Calculated properties

Calculations on the reaction Si-Si + NH3 → Si-NH2 + H-Si of one molecule with one Si-Si bond in glassy SiO_x at x = 1.75 (Si₄₀O₇₀ structural model) (a single Si–Si bond, 2.3 Å, chosen for a low product, whose attacked Si has 3 O and 1 Si nearest neighbours and whose leaving Si has 3 O and 1 Si at angles of 110°, 110° and 111° to it) with r2SCAN+rVV10 (remark: the glass is a bond-switching model) yield a ΔZPE of the pre-reaction complex (vs. free molecule + bare glass) of 0.15 eV and a ZPE correction to the reaction energy (from the gas-phase molecule and pristine glass) of 0.06 eV.
Calculations on the reaction Si-CH3 + H2S → Si-SH + CH4 of one molecule with one Si-CH3 bond in porous organosilicate glass (SiCOH) with two methyl groups to three Si (modelled as Si27C18O45H54) (at one 1.84 Å bond picked for a low transition state, with the attacked Si bonded to 3 O and 1 C, and the leaving C to 3 H and 1 Si at angles of 111°, 111° and 112° to the bond) with r2SCAN+rVV10 (remark: the glass is a bond-switching model) yield a ΔZPE of the pre-reaction complex (vs. free molecule + bare glass) of 0.05 eV, a ΔZPE‡ relative to the separated gas molecule and glass host of 0.01 eV and a ZPVE correction to the reaction energy (free molecule and guest-free glass as reactants, by-product released to the gas phase) of 0.07 eV.
With r2SCAN+rVV10, we obtain for the reaction Y-O + H2 → Y-H + H-O of one molecule with one Y-O bond in Y₂O₃ in the amorphous state (single 2.29 Å bond picked for low TS energy, attacked Y 6-fold coordinated by O, leaving O 3-fold coordinated by Y with its other bonds at 104° and 151° to this one) (remark: a learned potential made the glass) a ΔZPE of the pre-reaction complex (vs. free molecule + bare glass) of 0.18 eV.
With r2SCAN+rVV10, we obtain for the reaction Si-O + H2 → Si-H + H-O of one molecule with one Si-O bond in MgSiO₃ in the amorphous state (at a representative 1.68 Å Si–O bond, with the attacked Si coordinated by 4 O, and the leaving O by 2 Si and 1 Mg at 90° and 154° to that bond) (remark: a learned potential made the glass) a ΔZPE of the pre-reaction complex (vs. free molecule + bare glass) of 0.11 eV and a ΔZPE‡ relative to the separated gas molecule and glass host of 0.16 eV.
With r2SCAN+rVV10, we obtain for the reaction C=C + HCl → C(Cl)-CH of one molecule with one C=C bond in hydrogenated amorphous carbon (a-C:H) with 36% H (modelled as C96H54) (at one 1.36 Å bond picked as typical, with the attacked C bonded to 3 C, and the double bond's other C to 3 C at angles of 117° and 117° to the bond) (remark: the glass is a bond-switching model; the molecule is no longer intact at the start) a ΔZPE of the pre-reaction complex (vs. free molecule + bare glass) of 0.10 eV.
Calculations on the reaction Sn-O + H2O → Sn-OH + H-O of one molecule with one Sn-O bond in amorphous ZnSnO3 (at one 2.29 Å bond picked for a low product, with the attacked Sn bonded to 6 O, and the leaving O to 2 Zn and 2 Sn at angles of 97°, 102° and 133° to the bond) with r2SCAN+rVV10 (remark: a learned potential made the glass) yield a ΔZPE of the pre-reaction complex (vs. free molecule + bare glass) of 0.14 eV.
With r2SCAN+rVV10, we obtain for the reaction Ge-Ge + CH3OH → Ge-OCH3 + H-Ge of one molecule with one Ge-Ge bond in GeSe in the amorphous state (one typical bond, r = 2.47 Å, attacked Ge with CN_Se = 2 and CN_Ge = 2, leaving Ge with CN_Se = 2 and CN_Ge = 2, leaving-atom angles to the bond 91°/102°/151°) (remark: a learned potential made the glass) a ΔZPE of the pre-reaction complex (vs. free molecule + bare glass) of 0.04 eV and a ΔZPE‡ relative to the separated gas molecule and glass host of -0.11 eV.
With r2SCAN+rVV10, we obtain for the reaction Si-C + HBr → Si-Br + H-C of one molecule with one Si-C bond in hydrogenated amorphous silicon-carbon alloy (a-SiC:H) with 42 at.% H (model composition Si₄₀C₄₄H₆₀) (at one 1.88 Å bond picked as typical, with the attacked Si bonded to 3 C and 1 Si, and the leaving C to 2 H and 2 Si at angles of 101°, 113° and 116° to the bond) (remark: the glass is a bond-switching model) a ΔZPE of the pre-reaction complex (vs. free molecule + bare glass) of 0.08 eV and a ZPE correction to the reaction energy (from the gas-phase molecule and pristine glass) of 0.16 eV.
With r2SCAN+rVV10, we obtain for the reaction Si-O + H2 → Si-H + H-O of one molecule with one Si-O bond in low-density amorphous SiO₂ (one scissile bond of 1.62 Å selected for a low-lying transition state, with 4 O around the target Si and 2 Si around the leaving O, whose other bond is at 129° to it) (remark: the glass is a bond-switching model) a ΔZPE of the pre-reaction complex (vs. free molecule + bare glass) of 0.03 eV, a ΔZPE‡ relative to the separated gas molecule and glass host of 0.12 eV and a ZPE correction to the reaction energy (from the gas-phase molecule and pristine glass) of 0.25 eV.
Calculations on the reaction Si-N + H2 → Si-H + H-N of one molecule with one Si-N bond in non-crystalline SiCN hydrogenated to 21 at.% H (cell formula Si₄₆N₃₂C₂₆H₂₈) (at one 1.84 Å bond picked for a low product, with the attacked Si bonded to 1 N and 3 C, and the leaving N to 3 Si at angles of 84° and 132° to the bond) with r2SCAN+rVV10 (remark: the glass is a bond-switching model; this glass's gap and easiest reactions may be those of defects) yield a ΔZPE of the pre-reaction complex (vs. free molecule + bare glass) of 0.04 eV, a ΔZPE‡ relative to the separated gas molecule and glass host of 0.10 eV and a ZPE correction to the reaction energy (from the gas-phase molecule and pristine glass) of 0.28 eV.
With r2SCAN+rVV10, we obtain for the reaction Se-Se + H2S → Se-SH + H-Se of one molecule with one Se-Se bond in GeSe₂ in the amorphous state (at one 2.36 Å bond picked as typical, with the attacked Se bonded to 1 Se and 1 Ge, and the leaving Se to 1 Ge and 1 Se at an angle of 98° to the bond) (remark: a learned potential made the glass) a ΔZPE of the pre-reaction complex (vs. free molecule + bare glass) of 0.06 eV and a ZPE correction to the reaction energy (from the gas-phase molecule and pristine glass) of 0.05 eV.
With r2SCAN+rVV10, we obtain for the reaction Si-C + HBr → Si-Br + H-C of one molecule with one Si-C bond in hydrogen-free a-SiOC containing 9 at.% carbon (Si₄₂C₁₀O₆₄ cell) (Si–C 1.89 Å, one bond taken as typical, target Si linked to 2 O and 2 C, outgoing C linked to 4 Si at 82°/112°/120° to the bond) (remark: the glass is a bond-switching model) a ΔZPE of the pre-reaction complex (vs. free molecule + bare glass) of 0.03 eV, a ΔZPE‡ relative to the separated gas molecule and glass host of -0.01 eV and a ZPE correction to the reaction energy (from the gas-phase molecule and pristine glass) of 0.16 eV.
Calculations on the reaction B-N + H2S → B-SH + H-N of one molecule with one B-N bond in sp²-bonded a-BN (one representative bond, d(B–N) = 1.46 Å, forming ∠B–N–B = 121° and 129°, attacked B bound to 3 N, leaving N to 3 B) with r2SCAN+rVV10 (remark: the glass is a bond-switching model) yield a ΔZPE of the pre-reaction complex (vs. free molecule + bare glass) of 0.07 eV, a ΔZPE‡ relative to the separated gas molecule and glass host of 0.01 eV and a ZPE correction to the reaction energy (from the gas-phase molecule and pristine glass) of 0.21 eV.
Calculations on the reaction Si-N + HBr → Si-Br + H-N of one molecule with one Si-N bond in Hf₂Si₂O₅N₂ in the amorphous state (at one 1.78 Å bond picked for a low product and as typical, with the attacked Si bonded to 3 O and 1 N, and the leaving N to 3 Si at angles of 116° and 120° to the bond) with r2SCAN+rVV10 (remark: a learned potential made the glass; other bonds change too) yield a ΔZPE of the pre-reaction complex (vs. free molecule + bare glass) of 0.07 eV.
Calculations on the reaction Ga-O + H2 → Ga-H + H-O of one molecule with one Ga-O bond in Ga₂O₃ in the amorphous state (at one 1.78 Å bond selected for low transition-state and product energies, attacked Ga coordinated by 4 O, leaving O by 2 Ga, Ga–O–Ga angle 140°) with r2SCAN+rVV10 (remark: a learned potential made the glass) yield a ΔZPE of the pre-reaction complex (vs. free molecule + bare glass) of 0.17 eV.
With r2SCAN+rVV10, we obtain for the reaction In-O + NH3 → In-NH2 + H-O of one molecule with one In-O bond in InGaZnO₄ in the amorphous state (at one representative 2.14 Å In–O bond, attacked In coordinated by 6 O, leaving O by 1 Ga and 2 In at 120° and 131° to that bond) (remark: a learned potential made the glass; other bonds change too) a ΔZPE of the pre-reaction complex (vs. free molecule + bare glass) of 0.17 eV and a ZPE correction to the reaction energy (from the gas-phase molecule and pristine glass) of 0.16 eV.
With r2SCAN+rVV10, we obtain for the reaction Si-O + HBr → Si-Br + H-O of one molecule with one Si-O bond in amorphous Si4O5N2 (at one 1.66 Å bond picked as typical, with the attacked Si bonded to 3 O and 1 N, and the leaving O to 2 Si at an angle of 93° to the bond) (remark: a learned potential made the glass) a ΔZPE of the pre-reaction complex (vs. free molecule + bare glass) of 0.07 eV.